First-principles data

compound  case  theory  remark  core-level Si 2p3/2 binding energy (from the vacuum level of the adsorbate-free surface, calibrated to one measured line) [eV]  core-level Si 2p3/2 binding-energy shift (relative to the substrate's own line) [eV]
H–Si(100)(2×1) with one Si–H bond per dimer atom  surface Si atom (bonded to 3 Si, and to O of the adsorbate; level with the adsorbate-free surface's top heavy atom) beside reacted HCOOH (turned into CH3O2 (with H from the slab, on Si)), surface coverage 0.85 nm⁻²  PBEsol ΔSCF on r²SCAN+rVV10 geometries  other products may be lower  104.78  0.79